Computed values

| Compound | Space group | Case | Method | Remark | Result |
|---|---|---|---|---|---|
| decomposition of adsorbed SiN to N and Si adatoms over nickel/silicon-terminated NiSi(111) | - | - | harmonic transition-state theory on RPBE//rev-vdW-DF2 | a lower minimum than the products' lies just after the saddle | log10 of the reverse reaction rate per site in s⁻¹ at unit coverages and 300 °C 2.8 |
| the gas-phase reaction Ru(EtCp)Et(CO)2 + NH3 → RuEt(NH2)(CO)2 + EtCpH | - | - | ωB97M-V//PBE0-D3(BJ) | not checked against measurements | reaction enthalpy at 298 K 217.6 kJ mol⁻¹; Gibbs free energy of reaction at 298 K and 1 bar 203 kJ mol⁻¹; Gibbs free energy of reaction at 500 K and 1 bar 192 kJ mol⁻¹; Gibbs free energy of reaction at 700 K and 1 bar 181 kJ mol⁻¹ |
| isolated neutral Ga–Ga atom pair | - | lowest-energy state found, classical scattering from the repulsive branch, as a function of c.m. collision energy | scalar-relativistic ωB97M-V | not checked against measurements | elastic momentum-transfer cross section Qm at 100 eV 3.67 Å²; elastic momentum-transfer cross section Qm at 300 eV 2.34 Å²; elastic momentum-transfer cross section Qm at 1000 eV 1.27 Å²; elastic momentum-transfer cross section Qm at 3000 eV 0.646 Å² |
| a-InGaZnO₄ (cooling rate 270 K/ps) | - | O atom (bonded to 2 Ga and 1 Zn; 2.54 Å from the defect) at an O vacancy holding one H (charge +1; as H on metal; the missing O was bonded to 1 In, 1 Ga and 1 Zn; nearest metals Ga at 2.0 Å, In at 2.1 Å, Zn at 2.7 Å, In at 3.1 Å and Ga at 3.4 Å) | HSE06 on r²SCAN geometries | such values missed their lab check; a learned potential made the glass | ¹⁷O C_Q 5.94 MHz |
| gaseous Rh(allyl)(CO)2 | - | name: (allyl)dicarbonylrhodium | ωB97M-V//ωB97X-D3(BJ) | not checked against measurements | vertical ionisation energy (VIE) 7.98 eV; first adiabatic ionization energy 7.70 eV; electron affinity E(optimized neutral) − E(optimized anion) 0.28 eV; anion vertical detachment energy 0.94 eV |
| clean (110) surface of molybdenum | - | reaction Mo(NtBu)2(NMe2)2 → Mo(NtBu)(NMe2)2* + NtBu* (Mo(NtBu)2(NMe2)2 = bis(tert-butylimido)bis(dimethylamido)molybdenum) at a full inhibitor layer of pyridine (bound by pyridine → C5H4N* + ½ H2; 4.6 per nm²), cell footprint 1.54 nm², gas pressure set to 10 Pa | transition-state theory on rev-vdW-DF2//r²SCAN+rVV10 | not checked against measurements; from a constrained structure, not a true saddle; the inhibitors move aside, over an unknown barrier; with estimated vibrations | log10 of the forward rate constant from the adsorbed state (s⁻¹) at 250 °C -76.8 |
| gas-phase reaction TiF3 → TiF2 + F | - | - | r²SCAN-D4//PBE0-D3(BJ) | - | bond dissociation energy at 298 K (as an enthalpy) 624.4 kJ mol⁻¹ |
| Ru(0001), with a quarter layer of O in hcp hollows (2×2), after adsorbing 7.9 F per nm² | - | removal of one surface atom as RuOF4(g), 1.01 nm² cell | r²SCAN+rVV10 | not checked against measurements; an upper bound | ΔE_removal at the most favorable site found, with any ligands drawn from the surface 8.05 eV |
| (111)-cut slab of cubic HfO₂ (P4̄3m) with 4 cationic layers and vacuum on both sides | - | adsorbate-free, no symmetry breaking allowed | PBEsol on r²SCAN+rVV10 geometries | not checked against measurements | total energy of the corresponding bulk phase relative to the bulk m-phase (P21/c) 155.8 meV per cation |
| Si(100)-(2×1), with one H on each dimer atom | - | C atom (in C4F5; bonded to 2 C and F) of reacted hexafluorobutadiene (split into C4F5 (on Si) and F (on Si)), coverage 0.85 per nm² | HSE06 ΔSCF on r²SCAN+rVV10 geometries | not checked against measurements; other products may be lower | core-level C 1s binding-energy shift (relative to C bonded to 2 C and F in gaseous C4F6) -2.11 eV |
| F-substituted beta-Ga₂O₃ (C2/m, O-site fraction 1.11%, dopant concentration 6.3×10²⁰ cm⁻³) | - | uncharged dopants in a regular array, each next to 3 gallium atoms (1 in tetrahedral positions), r2SCAN lattice as before doping, mirror-only site symmetry, SOC ignored | r2SCAN | the same calculation in HSE06 missed its lab check; another form is close in energy, and other methods may prefer it | rigid-band electron optical mass along [100] of the dopant-free host at the same carrier concentration 0.398 m_0; m*_opt along b (rigid-band model of the undoped host at the same electron density) 0.391 m_0; rigid-band optical effective mass of the undoped host along c* at the same electron density 0.382 m_0 |
| CF₂/RuAl(110), clean surface | - | coverage 1.00 per nm², reacted: split into CF (on Ru) and F (on Al), 1 C-F bond opened | rev-vdW-DF2 | the same calculation in r2SCAN+rVV10 missed its lab check; other products may be lower | energy of reactive adsorption from the gas phase, negative for exothermic adsorption -4.33 eV |
| IrAl | Pm-3m | free-standing 1.33 nm diameter [111] nanowire, 54 atoms per repeat, as Al27Ir27 | r2SCAN | magnetic here, unlike the bulk, perhaps spuriously | average bond length change upon relaxation from the ideal cut -0.8 %; maximum transverse internuclear separation d_max in the wire 12.0 Å |
| Pd₅SnSi | No. 123 | structure optimized with r2SCAN | HSE06 + Boltzmann transport with a constant mean free path | not checked against measurements | transverse orbital magnetoresistance Δρ/ρ at Bλ = 100 T nm (averaged over three axes) 2.8 %; transverse orbital magnetoresistance Δρ/ρ at Bλ = 1000 T nm (averaged over three axes) 61 %; longitudinal orbital MR (three-axis average, field × mean free path = 100 T nm) 0.75 %; longitudinal orbital MR (three-axis average, field × mean free path = 1000 T nm) 17 % |
| Rh | No. 225 | Ag in solid solution | RPBE on r²SCAN geometries | the same calculation in r2SCAN missed its lab check on differences between solutes | equilibrium activation energy for diffusion by the vacancy mechanism, relative to its most stable site 3.25 eV |
| Si0.5Ge0.5(100), with OH on each dimer's Si and H on its Ge, on alternate sides of the row | - | reaction Ge-H* + SiMe3(NMe2) → Ge-SiMe3* + HNMe2 (SiMe3(NMe2) = (dimethylamino)trimethylsilane), 1.22 nm² cell | r²SCAN+rVV10 | not checked against measurements; one random arrangement of the alloy | ΔE_rxn (separated reactants → adsorbed products) -0.81 eV; net reaction energy with reactants and products at infinite separation -0.05 eV; desorption energy of the gaseous by-product 0.77 eV |
| the gas-phase dissociation GeH2Br⁻ → GeHBr + H⁻ | - | - | ωB97M-V//ωB97X-D3(BJ) | not checked against measurements | energy change on dissociation at 0 K 3.52 eV |
| β-Si₃N₄ | - | point defect Fe_Si, charge state -1, 5 unpaired electrons | HSE06 (partly with r²SCAN force constants) + T-matrix | not checked against measurements; the defect's scattering is probably a little low; a weak resonance can come from the cell's size; leaves out scattering by the defect's spin or reorientation; this method makes the pure crystal's conductivity far too high | phonon-scattering resonance frequency f_res 5.3 THz |
| bare TiN(100) | - | HfCl4 adsorbed on a full inhibitor layer of butanal (bound by butanal → C4H7O* + ½ H2; 5.6 per nm²), less one molecule per cell,, 1.78 nm² cell | transition-state theory on r²SCAN+rVV10 | not checked against measurements; it binds more strongly between the inhibitors; with estimated vibrations | common logarithm of k_des in s⁻¹ for the molecularly adsorbed species leaving intact at 150 °C 12.5 |
| the gas-phase dissociative ionization e⁻ + AlF2Br → AlF2⁺ + Br + 2 e⁻ | - | - | CCSD(T)//ωB97X-D3(BJ) | not checked against measurements | thermochemical threshold at 0 K 12.91 eV |
| (111)-oriented rocksalt-TiN/fcc-Ir heterointerface with Ti termination on the TiN side | - | sequence from the lowest layer up, 13:16 near-coincidence of surface cells, strains within 0.4%, 14° rotation between one crystal's close-packed rows and the next's | RPBE | the same calculation in r2SCAN missed its lab check; an idealized interface | work of adhesion of Ir on TiN 5.04 J/m^2 |
| ZrCl₄(ads) on clean Cu(111) | - | non-dissociative adsorption, θ = 1.14 nm⁻² | RPA@PBEsol//r²SCAN+rVV10 | not checked against measurements; the RPA's k-mesh may be too coarse | E_ads (negative for stable adsorption) -0.94 eV |
| W₂C | No. 162 | vacancy-mediated Ag diffusion, on the W sublattice, in a pair with one W vacancy | RPBE on r²SCAN geometries | the same calculation in r2SCAN missed its lab check | diffusion activation energy at constant vacancy concentration 2.86 eV |
| bixbyite In2O3 | Ia-3 | Sn on In's site, in its lowest form at each charge | r2SCAN | not checked against measurements | minimum eigenvalue of the elastic dipole tensor P(q = +1), electron chemical potential at the VBM (positive for a defect that expands the host) -2.4 eV; intermediate principal component of the defect elastic dipole in charge state +1, Fermi energy at the valence-band maximum, positive for a defect that expands the host -2.4 eV; highest elastic dipole principal value for the defect with charge +1, Fermi level at the top of the valence band (expansion positive) -0.6 eV |